1. NbWS4, neutral Nb vacancy in a sheet, 36-atom cell: DFT (PBE) (remark: doubtful) density of states within about 0.4 eV of the Fermi energy 0.510 states/eV per atom